Sr2IrPt3Ga4 (P-4m2, tetragonal), point defect Ga(Pt) (q = 0) (4-fold site), 30 atoms per supercell
functional: BLYP
density of states within about 0.4 eV of the Fermi level: 0.472 states/eV per atom

RhSn2 (I4/mcm, tetragonal), point defect As(Sn), substituted fraction x = 1/16
functional: hybrid DFT (HSE06)
density of states within about 0.4 eV of the Fermi level: 0.316 states/eV per atom

MgCu6Zn6 (P6/mmm), neutral Mg-on-Zn antisite (15-fold site), 39-atom cell
functional: hybrid DFT (HSE06)
density of states within about 0.4 eV of the Fermi level: 0.228 states/eV per atom

CdSnTe2 (P4/mmm)
functional: rMS-RPBEl
density of states within about 0.4 eV of the Fermi level: 0.249 states/eV per atom